At the level of a mean-field microkinetic model on optB88-vdW//rev-vdW-DF2 (worse than guessing on published processes), thermal ALD, Ni(tmeda)Cl2 → H2O, Ni on Ni(111) (doses: 10 Pa for 2 s then 100 Pa for 10 s, with 5 s purges, tmeda: tetramethylethylenediamine) (remark: this model missed its lab check; the model has no sink for the precursor's carbon, so any that stays limits growth; no growth of Ni, with solid NiO favoured; that may be false, as this functional puts deposition too far uphill) shows a net Ni gain per ALD cycle at a substrate temperature of 200 °C of 0.00 atoms/nm², a net Ni gain per ALD cycle at a substrate temperature of 300 °C of 0.00 atoms/nm² and a net Ni gain per ALD cycle at a substrate temperature of 400 °C of 0.00 atoms/nm².

At the level of a mean-field microkinetic model on RPBE//rev-vdW-DF2 (worse than guessing on published processes), the Ni(CO)4/Si2Cl6/H2 thermal ALD process for Ni2Si on Ni-terminated δ-Ni2Si(100) (indexed with b < a < c) (doses: 10 Pa for 2 s then 100 Pa for 10 s then 100 Pa for 10 s, with 5 s purges) (remark: this model missed its lab check; growth from the precursor alone may be false; the model has no sink for the precursor's carbon, so any that stays limits growth; unlimited, CVD-like growth from an endless supply of gas, off the film's composition) shows a net Ni gain per ALD cycle at a substrate temperature of 100 °C of 59 atoms/nm², a net Si gain per ALD cycle at a substrate temperature of 100 °C of 0.00 atoms/nm², a net Ni gain per ALD cycle at a substrate temperature of 200 °C of 1700 atoms/nm² and a net Si gain per ALD cycle at a substrate temperature of 200 °C of 0.00 atoms/nm².

According to a mean-field microkinetic model on r²SCAN+rVV10//rev-vdW-DF2 (worse than guessing on published processes), thermal ALD of NiSi on Ni/Si-terminated NiSi(010) (axes b < a < c) from NiCp2, then Si2Cl6, then H2 (doses: 10 Pa for 2 s then 100 Pa for 10 s then 100 Pa for 10 s, with 5 s purges) (remark: this model missed its lab check; growth from the precursor alone may be false; the model has no sink for the precursor's carbon, so any that stays limits growth; saturation is unsure, as dense layers rebuild the surface; self-limited growth, off the film's composition) has a net Ni gain per ALD cycle at a substrate temperature of 200 °C of 1.2 atoms/nm² and a net Si gain per ALD cycle at a substrate temperature of 200 °C of 0.00 atoms/nm².